Simulation summary

Compound	Symmetry	System	Method	Remark	Result
BaCuSn	P63/mmc	-	MACE-MPA-0 (machine-learned potential)	-	compression modulus 35 GPa
BaCaSe2	P63/mmc	lattice fixed to that of BaCaS2	HSE06 hybrid DFT	-	calculated energy gap 2.35 eV
LaScGa2	P4/mmm	-	HSE06 hybrid DFT	without LO-TO splitting	top zone-centre optical mode 204 cm^-1
Ta2NbSi2	P4/mbm	-	PET-OMat-S (machine-learned potential)	-	average volume per atom 16.0 A^3/atom